Computed values

With at 0 K, r2SCAN+rVV10, we obtain for NaPbLaSn(P2S6)2 (P1) a maximum clamped Pockels coefficient r^S of 25.95 pm/V, a max. n³r^S of 397.4 pm/V and a max. n³r^S/ε (ε parallel to the field) of 12.69 pm/V.
Calculations on tetragonal TaCa2Si6N11 (P4bm) with at 0 K, r2SCAN yield a maximum clamped Pockels coefficient r^S of 1.71 pm/V, a max. n³r^S of 18.6 pm/V and a constant-strain n³r normalised by the permittivity along the field for the most favourable direction of 1.85 pm/V.
With at 0 K, the Pockels tensor, we obtain for α-AlF3 (R-3c) a maximum clamped Pockels coefficient r^S of 0.00 pm/V, a max. n³r^S/ε (ε parallel to the field) of 0.00 pm/V and a clamped (n³r)_max of 0.0 pm/V.
With at 0 K, r2SCAN, we obtain for SbBrF2 (Pca21) a maximum clamped Pockels coefficient r^S of 20.04 pm/V, a max. n³r^S of 153.1 pm/V and a max. n³r^S/ε (ε parallel to the field) of 20.51 pm/V.
With at 0 K, r2SCAN, we obtain for half-Heusler NaMgP (F-43m) a maximum clamped Pockels coefficient r^S of 2.65 pm/V, a clamped (n³r)_max of 41.1 pm/V and a max. n³r^S/ε (ε parallel to the field) of 3.91 pm/V.
Calculations on tetragonal Al2AgLiTe4 (I-4) with at 0 K, r2SCAN yield a maximum clamped Pockels coefficient r^S of 3.69 pm/V, a max. n³r^S/ε (ε parallel to the field) of 7.20 pm/V and a clamped (n³r)_max of 61.2 pm/V.
Calculations on rhombohedral InBa2KTe3 (R3m) with at 0 K, r2SCAN+rVV10 yield a maximum clamped Pockels coefficient r^S of 12.12 pm/V, a max. n³r^S of 157.0 pm/V and a constant-strain n³r normalised by the permittivity along the field for the most favourable direction of 16.86 pm/V.
With at 0 K, r2SCAN, we obtain for ZnGaTiN3 (P21) a maximum clamped Pockels coefficient r^S of 3.60 pm/V, a max. n³r^S/ε (ε parallel to the field) of 4.42 pm/V and a clamped (n³r)_max of 63.9 pm/V.